Calculated properties

| Formula | Case | Method | Remark | Shortest Co-W bond length between adsorbate and surface [Å] |
|---|---|---|---|---|
| cobalt precursor CCTBA adsorbed on a clean tungsten (110) surface | coverage 0.67 per nm², intact | rev-vdW-DF2 | partly dissociated, with a bond stretched by over 18% | 2.52 |